crystal & space group & case & method & remark & electron band mass [mₑ] \\
\hline
marcasite iron disulfide & - & 5 GPa & DFT-LDA & - & 1.42 \\
orthorhombic Ga2AlN3 & Imm2 & - & DFT-LDA & - & 0.24 \\
cubic boron nitride & - & - & DFT (PBEsol) & - & 0.38 \\
antifluorite lithium telluride & - & uniaxial strain ∥ [111]: -1.2% & PBE+D3 & doubtful & 0.30 \\
rhombohedral GaAlO3 & R3m & under biaxial strain of +1% in the (0001) plane, other dimensions fixed & PBE+D3(BJ) & - & 0.29 \\
trigonal H2CdO2 & P-3m1 & biaxial ε∥ = -2.4%, (0001) plane & DFT-LDA & - & 0.31 \\
antifluorite sodium sulfide & - & 4 GPa & GLLB-SC & - & 0.37 \\
tetragonal BGaP2 & P-4m2 & - & DFT (PBEsol) & doubtful: the gap is so narrow that the bands may be inverted & 0.25 \\